Simulation summary

Compound & Space group & Case & Functional & Shortest B–N bond length at peak stress among bonds present in the unstrained crystal [angstrom] & max. B-N interatomic distance at max. stress (zero-strain neighbor list) [angstrom] \\
\hline
cubic BN & F-43m & in shear on (111) along [1-10], other stresses relaxed & r2SCAN & 1.49 & 1.69 \\